compound, method, lattice parameter along the a axis [Å], unit-cell edge length c [Å], theoretical density [g/cc], mean nearest-neighbour distance [Å], shortest Se–X distance (X in the first shell) [Å], distance from selenium to the furthest atom in its first coordination sphere [Å], measured
trigonal selenium, PBE+D3(BJ), 4.040, 5.134, 5.421, 2.445, 2.445, 2.445, "a = 4.366, c = 4.954 Å (γ, A8, 298 K), density = 4.809 g/cm³ (299 K)"